{"compound": "S2O3Cl3", "space_group": "P-1, triclinic", "system": "non-spin-polarized", "method": "r²SCAN+D4", "computed least direct gap [eV]": 2.23}